Calculated properties

Ge3N4 (Pmn21) by r2SCAN -> elastic shear modulus 59 GPa, elastic modulus (E) 162 GPa [measured: Ge3N4 (γ, spinel, Fd-3m): shear modulus 141 GPa (nanoindentation)]
TaAg2RbTe4 (Pna2_1) by r2SCAN -> elastic shear modulus 6 GPa, elastic modulus (E) 16 GPa
Ga4NiCu9Li2S16 (P-42m) by r2SCAN -> elastic shear modulus 25 GPa, elastic modulus (E) 67 GPa
Ti4ScN5 (R-3m) by r2SCAN -> elastic shear modulus 195 GPa, elastic modulus (E) 475 GPa
AgBiTe3 (R-3m) by r2SCAN+D4 -> elastic shear modulus 17 GPa, elastic modulus (E) 47 GPa
BeTi3C3 (P6_3/mmc) by PBEsol -> elastic shear modulus 101 GPa, elastic modulus (E) 262 GPa
NiB4O7 (P6522) by r2SCAN+U -> elastic shear modulus 155 GPa, elastic modulus (E) 379 GPa
AuIn5S8 (F-43m) by r2SCAN -> elastic shear modulus 22 GPa, elastic modulus (E) 61 GPa
FeCsO2 (I-42d) by r2SCAN+U -> elastic shear modulus 22 GPa, elastic modulus (E) 59 GPa
Ba3CeRuO6 (R-3c) by r2SCAN -> elastic shear modulus 49 GPa, elastic modulus (E) 127 GPa
Al2Ga2Y (I4/mmm) by r2SCAN -> elastic shear modulus 21 GPa, elastic modulus (E) 58 GPa
ScAgSe2 (R-3m) by r2SCAN -> elastic shear modulus 17 GPa, elastic modulus (E) 47 GPa
MgV2O10P2 (P2_1/c) by r2SCAN+U -> elastic shear modulus 62 GPa, elastic modulus (E) 154 GPa
TaCuAgCsTe4 (Ama2) by r2SCAN -> elastic shear modulus 6 GPa, elastic modulus (E) 17 GPa
Ru7Ta9 (Pm-3m) by r2SCAN -> elastic shear modulus 59 GPa, elastic modulus (E) 164 GPa
VTl2O3 (P2_1/m) by r2SCAN+U -> elastic shear modulus 10 GPa, elastic modulus (E) 26 GPa
AgLa2Si3 (P-6m2) by LDA -> elastic shear modulus 38 GPa, elastic modulus (E) 101 GPa
CuTlS (P4/nmm) by r2SCAN -> elastic shear modulus 10 GPa, elastic modulus (E) 27 GPa
SnHgCs2Se4 (I-42m) by r2SCAN+rVV10 -> elastic shear modulus 12 GPa, elastic modulus (E) 31 GPa
Ni5K3O10 (Cm) by r2SCAN+U -> elastic shear modulus 36 GPa, elastic modulus (E) 97 GPa
PaRuGe (Pnma) by r2SCAN -> elastic shear modulus 48 GPa, elastic modulus (E) 130 GPa
Hf3TeSe2 (P-62m) by r2SCAN+rVV10 -> elastic shear modulus 76 GPa, elastic modulus (E) 190 GPa
FeRb2GeO4 (I-4) by r2SCAN+U -> elastic shear modulus 29 GPa, elastic modulus (E) 74 GPa
CuPbTlSiO4 (P2_1/c) by r2SCAN+U -> elastic shear modulus 14 GPa, elastic modulus (E) 35 GPa